DFT results

[r2SCAN+rVV10] ZrTe3 (001) (P2_1/m) on top of SnSe (010) (Cmcm) (remark: this method failed a lab check: work of separation): ideal work of separation (W_sep) = 0.386 J m-2
[r2SCAN+rVV10] R-3m CaCN2(11-20) on P63mc CdS(11-20): ideal work of separation (W_sep) = 0.606 J m-2, closest atomic contact across the interface = 2.24 Å, interface dipole = -1.64 eV
[r2SCAN+rVV10] IrO2 (100) (P4_2/mnm) on top of NdRhO3 (100) (Pnma) (remark: this method failed a lab check: work of separation): ideal work of separation (W_sep) = 3.44 J m-2
[r2SCAN+rVV10] Sc4C3 (100) (I-43d) on top of YN (100) (Fm-3m): ideal work of separation (W_sep) = 1.54 J m-2, closest atomic contact across the interface = 2.15 Å, interface dipole = -0.267 eV
[r2SCAN+rVV10] HfS2 (0001) (P-3m1) on top of KDyS2 (10-14) (R-3m): ideal work of separation (W_sep) = 0.295 J m-2, closest atomic contact across the interface = 3.19 Å, interface dipole = 0.330 eV
[r2SCAN+rVV10] V3B4 (001) (Immm) on top of RbLuS2 (0001) (R-3m), coincidence cell 3 (remark: this method failed a lab check: work of separation): ideal work of separation (W_sep) = 0.280 J m-2
[r2SCAN+rVV10 with HSE06 band edges] GaS/ZnPS3 heterobilayer (remark: this method failed a lab check: barrier for holes): VBM of ZnPS3 relative to GaS = 0.0745 eV
[r2SCAN+rVV10] I4/mmm In(101) on Pnma LaScO3(001): closest atomic contact across the interface = 2.24 Å, interface dipole = 0.946 eV
[r2SCAN+rVV10 with HSE06 band edges] BaMg2Sb2 (0001) (P-3m1)/SrF2 (111) (Fm-3m) heterojunction: VBM of BaMg2Sb2 relative to SrF2 = 5.92 eV, CBM of BaMg2Sb2 relative to SrF2 = -1.99 eV
[r2SCAN with HSE06 band edges] Si (100)–Rh2Si interface: electron barrier height = 0.620 eV, hole barrier height = 0.499 eV
[r2SCAN+rVV10] V2AlC (0001) (P6_3/mmc) on top of DyCl3 (021) (Cmcm) (remark: this method failed a lab check: work of separation): ideal work of separation (W_sep) = 1.08 J m-2
[r2SCAN+rVV10] As2Te3 (001) (C2/m) on top of Ba4Sb2O (101) (I4/mmm): ideal work of separation (W_sep) = 0.813 J m-2, closest atomic contact across the interface = 2.63 Å, interface dipole = 2.06 eV
[r²SCAN] Ti3SnO8 (space group #3), (021) surface plane: surface energy γ = 1.29 J m-2
[r2SCAN+rVV10] Ccce AuSn4(010) on P-62m Pt2Ge(10-11), fit 2: ideal work of separation (W_sep) = 2.21 J m-2, closest atomic contact across the interface = 2.62 Å, Φ(AuSn4) − Φ(Pt2Ge) = -0.670 eV
[r2SCAN+rVV10] Pm-3m YPt3(111) on P-3m1 SrMg2As2(0001): closest atomic contact across the interface = 2.46 Å, interface dipole = 0.926 eV
[r2SCAN+rVV10 with HSE06 band edges] Cu2MgSiSe4 (010) (Pmn2_1)/Bi2Te3 (0001) (R-3m) heterojunction: VBM of Cu2MgSiSe4 relative to Bi2Te3 = -0.276 eV, CBM of Cu2MgSiSe4 relative to Bi2Te3 = 1.58 eV